{"formula": "Sc4Se4TeS", "sg": "C2/m", "xc": "r2SCAN+rVV10", "mean atomic volume [Å^3/atom]": 24.8}
{"formula": "TaMo2C", "sg": "P63/mmc", "xc": "PBEsol", "mean atomic volume [Å^3/atom]": 13.8}
{"formula": "Y3Co", "sg": "Pnma", "xc": "PBEsol", "mean atomic volume [Å^3/atom]": 24.7}
{"formula": "FeCoHfSi2", "sg": "I-4m2", "xc": "r2SCAN", "mean atomic volume [Å^3/atom]": 13.2}
{"formula": "Zr6GaO", "sg": "R-3", "xc": "SevenNet-0 (machine-learned potential)", "mean atomic volume [Å^3/atom]": 20.0}
{"formula": "Pb8SeS5Te2", "sg": "Fmm2", "xc": "PET-OMat-S (machine-learned potential)", "mean atomic volume [Å^3/atom]": 30.0}
{"formula": "Fe3Al2Si", "sg": "P63/mmc", "xc": "r2SCAN", "mean atomic volume [Å^3/atom]": 12.4}
{"formula": "Cr4AgZnTe5Se3", "sg": "Cm", "xc": "r2SCAN", "mean atomic volume [Å^3/atom]": 24.6}
{"formula": "Sr2InGa3S8", "sg": "P222", "xc": "r2SCAN", "mean atomic volume [Å^3/atom]": 24.4}
{"formula": "LuAgTe2", "sg": "P-421m", "xc": "HSE06", "mean atomic volume [Å^3/atom]": 28.9}
{"formula": "δ-Al3Ni2", "xc": "HSE12", "mean atomic volume [Å^3/atom]": 13.4}
{"formula": "Ag4TiTe4", "sg": "I-42m", "xc": "PET-OMat-S (machine-learned potential)", "mean atomic volume [Å^3/atom]": 30.1}
{"formula": "Ca3AgIn2", "sg": "P4/mmm", "xc": "PBEsol", "mean atomic volume [Å^3/atom]": 26.3}
{"formula": "Sc3Zn4SnSi", "sg": "P-6", "xc": "r2SCAN", "mean atomic volume [Å^3/atom]": 17.7}
{"formula": "La3AuO6", "sg": "P2/m", "xc": "PBEsol", "mean atomic volume [Å^3/atom]": 15.1}
{"formula": "K4AuCuP2", "sg": "C2/m", "xc": "r2SCAN", "mean atomic volume [Å^3/atom]": 26.8}
{"formula": "CaAgAsO4", "sg": "I-4", "xc": "PBEsol", "mean atomic volume [Å^3/atom]": 17.6}
{"formula": "Pb2Sn2Te3S", "sg": "P4/mmm", "xc": "MS1", "mean atomic volume [Å^3/atom]": 31.3}
{"formula": "CuIrS2", "sg": "C2/m", "xc": "PBEsol", "mean atomic volume [Å^3/atom]": 16.3}
{"formula": "TiPtSi2", "sg": "Pmn21", "xc": "PBEsol", "mean atomic volume [Å^3/atom]": 14.2}
{"formula": "Ag2Pd3Sn", "sg": "C2/m", "xc": "PBEsol", "mean atomic volume [Å^3/atom]": 16.0}
{"formula": "BaSrIr2", "sg": "Pmc21", "xc": "PBEsol", "mean atomic volume [Å^3/atom]": 28.3}
{"formula": "Ta4W5", "sg": "P-3m1", "xc": "PET-OMAD-S (machine-learned potential)", "mean atomic volume [Å^3/atom]": 16.5}
{"formula": "MgCu2TiS4", "sg": "I-4", "xc": "r2SCAN", "mean atomic volume [Å^3/atom]": 19.6}